Calculations on an In atom (bonded to 5 O; to 6 O without the defect; 2.37 Å from the defect) at an O vacancy (charge +2; the missing O was bonded to 2 In and 2 Zn; nearest metals In at 2.4 Å, Zn at 2.4 Å, In at 2.4 Å, Zn at 2.5 Å and Zn at 3.2 Å) in amorphous InGaZnO4 (cooled at 270 K/ps) with LAK on r2SCAN geometries (remark: such values missed their lab check, which had only other elements; a learned potential made the glass; the sign means little, as η is near 1) yield an indium-115 quadrupolar coupling C_Q of 187 MHz.